Crystal, Space group, Case, Theory, Remark, Result
gas-phase reaction PCl2Br → PCl2 + Br, -, -, a collision-limit estimate on CCSD(T)//PBE0-D3(BJ), not checked against measurements, "log10(k∞,max/s⁻¹) at 200 °C -11.1; log10(k∞,max/s⁻¹) at 300 °C -6.3; log10(k∞,max/s⁻¹) at 400 °C -3.0"
"amorphous multicomponent oxide with In, Ga and Zn cations in a mole ratio of 2:3:1", -, "O atom (bonded to 2 Ga and 1 Zn; 3.97 Å from the defect) at interstitial H (charge +1; as a hydroxyl; nearest metals Ga at 2.4 Å, Ga at 2.5 Å, Ga at 2.8 Å, Ga at 2.8 Å and In at 3.2 Å)", r²SCAN, "not checked against measurements; a learned potential made the glass; without the cell's charged background, about 0.2 eV higher per unit of positive charge; with the core hole its sign may differ", initial-state O 1s core-level shift (CLS) from the mean O binding energy in the defect-free film 0.22 eV; initial-state O 1s core-level shift (CLS) from the same atom's binding energy in the pristine structure 0.02 eV
"Ru(0001), with a quarter layer of O in hcp hollows (2×2)", -, "surface Ru atom (bonded to O and 9 Ru, and to Cl of the adsorbate; 1.1 Å below the adsorbate-free surface's top heavy atom; one of 3 alike) beside adsorbed atomic Cl, coverage 0.99 per nm²", RPBE ΔSCF on r2SCAN+rVV10 geometries, -, "Ru 3d5/2 binding energy (referenced to the Fermi level, calibrated to one measured line) 280.20 eV; Ru 3d5/2 BE shift from the substrate signal 0.20 eV"
amorphous In-Ga-Zn oxide (In:Ga:Zn = 4:2:3), -, "O atom (bonded to 1 In, 2 Ga and 1 Zn; 3.05 Å from the defect) at an O vacancy (charge 0; the missing O was bonded to 2 In and 2 Ga; nearest metals Ga at 1.5 Å, Ga at 1.9 Å, In at 2.4 Å, In at 2.5 Å and Zn at 3.5 Å)", r²SCAN, such values missed their lab check; a learned potential made the glass; it may ionize in a larger cell, ¹⁷O QCC (C_Q) -3.27 MHz; EFG asymmetry parameter η 0.55
a-InGaZnO4 at a low density of 5.53 g/cm³, -, "O atom (neighbours Zn at 1.86 Å (which has 3 O), In at 2.03 Å (4 O), In at 2.19 Å (6 O); 2.82 Å from the defect) at an O vacancy (charge +2; the missing O was bonded to 2 In and 1 Ga; nearest metals In at 2.4 Å, In at 2.5 Å, Ga at 2.9 Å, Ga at 3.0 Å and Zn at 3.1 Å)", HSE06 on r2SCAN geometries, such values missed their lab check; a learned potential made the glass, ¹⁷O QCC (C_Q) 6.55 MHz; EFG asymmetry parameter η 0.48
amorphous In-Ga-Zn oxide (In:Ga:Zn = 1:3:6), -, "Zn atom (bonded to 4 O; 2.37 Å from the defect) at an O vacancy holding one H (charge -1; as H on metal; the missing O was bonded to 1 In, 2 Ga and 1 Zn; nearest metals Ga at 1.7 Å, Ga at 1.7 Å, Zn at 1.9 Å, In at 2.6 Å and Ga at 3.2 Å)", r²SCAN, "not checked against measurements; a learned potential made the glass; metals trap two of the electrons, and in HSE06 such forms are almost never as stable as charge +1; without the cell's charged background, about 0.2 eV higher per unit of positive charge; with the core hole its sign may differ", initial-state Zn 1s core-level shift (CLS) from the mean Zn binding energy in the defect-free film -0.28 eV; initial-state Zn 1s core-level shift (CLS) from the same atom's binding energy in the pristine structure -0.08 eV
substitutional Co on Ni sites at the Σ3 (112)[1-10] STGB in CsCl-structured NiAl, -, with 1.24 solute atoms per square nanometre, RPBE, not checked against measurements; the solute's site lies off the boundary plane, "ΔE_seg, most stable site, referenced to the like site in bulk NiAl (negative for binding) -0.02 eV"
hexagonal Ti5Si3, "P6_3/mcm, #193", "Ti-site vacancy, Wyckoff multiplicity 4, site symmetry 3.2", PBEsol + dilute-defect thermodynamics, the same calculation in r2SCAN missed its lab check on diffusion in compounds, "apparent defect formation energy at 300 °C, stoichiometric composition 2.86 eV; effective formation energy at 300 °C with 0.2 at.% excess Si 1.99 eV; effective formation energy at 300 °C with 0.2 at.% excess Ti 3.40 eV"
gas-phase reaction AsCl2(hmds) → AsCl2 + hmds, -, hmds: bis(trimethylsilyl)amido, a collision-limit estimate on ωB97M-V//PBE0-D3(BJ), not checked against measurements, "log10(k∞,max/s⁻¹) at 200 °C -13.1; log10(k∞,max/s⁻¹) at 300 °C -7.2; log10(k∞,max/s⁻¹) at 400 °C -3.1"
"GaN, layered hexagonal, buckling suppressed by constraint, Sc dopant on 12.5% of cation sites", -, "relaxed lattice parameters and positions (zero stress), one Ga42Sc6N48 SQS, no configurational averaging", r2SCAN+rVV10, -, lattice parameter a 3.358 angstrom; lattice parameter c 4.629 angstrom
reaction H2* → 2 H* on Mo(110) precovered with 1.1 PhEt per nm², -, "1.75 nm² cell, PhEt: ethylbenzene", harmonic transition-state theory on r2SCAN+rVV10//rev-vdW-DF2, the same calculation in rev-vdW-DF2 missed its lab check on clean surfaces' barriers; it may split as it lands, log10 of the rate constant of the forward reaction in s⁻¹ at 200 °C 13.0; log10 of the rate constant of the forward reaction in s⁻¹ at 300 °C 13.1; log10 of the rate constant of the forward reaction in s⁻¹ at 400 °C 13.1
"methylated a-SiO2 representing SiOCH, with surface densities of 2.8 nm⁻² for Si-CH3 and 1.4 nm⁻² for OH", -, "tris(acetylacetonato)ruthenium adsorbed on a full inhibitor layer of acetic acid (bound by AcOH + OH* → C2H3O2* + H2O; 0.7 per nm²), 1.45 nm² surface unit cell", transition-state theory on HSE06-D3(BJ)//r2SCAN+rVV10, not checked against measurements; crowded by its periodic images; one patch of a glass that a learned potential made; the slab may have a lower form; with estimated vibrations, activation energy for molecular desorption from the Arrhenius equation at 250 °C 1.07 eV; log10 of the rate constant for non-dissociative desorption in s⁻¹ at 150 °C 6.5; log10 of the rate constant for non-dissociative desorption in s⁻¹ at 250 °C 9.0; log10 of the rate constant for non-dissociative desorption in s⁻¹ at 350 °C 10.6
gas-phase dissociative electron attachment e⁻ + SiCl(NMe2)3 → Si(NMe2)3 + Cl⁻, -, -, PBE0-D3(BJ)//ωB97X-D3(BJ), not checked against measurements, reaction threshold energy from thermochemistry at 0 K 1.47 eV
"initially bare Ge(100), with buckled dimers (p(2×2)), after adsorbing 3.1 F per nm²", -, 1.28 nm² cell, r2SCAN+rVV10, this method missed its lab check on level shifts, Ev of the slab relative to E_vac -6.12 eV; conduction band edge position of the slab vs. vacuum -5.55 eV
polar orthorhombic ZrO2 (space group 29) with cation-site Sc at 6.25% and compensating O vacancies on 1.56% of the O sublattice, -, "(111) film, 0% epitaxial strain, one Zr30Sc2O63 SQS supercell", GGA-PBEsol, not checked against measurements, "direction-averaged clamped-strain static permittivity 26.2; film k value (static, out-of-plane, fixed strain) 25.8; average high-frequency dielectric constant ε∞ 5.45; static k value along the long a-axis at fixed strain 22.3; clamped static relative permittivity along b 28.0; static dielectric constant along the polar c axis at fixed strain 28.3"
parallel bilayer of MoSi2N4 sliding from AbBcBbA BcCaCcB to AbBcBbA CaAbAaC stacking, -, "stacking written from the bottom layer up, anion sites capitalized", r2SCAN+rVV10, -, unit-cell parameter frozen at the single-layer value 2.891 angstrom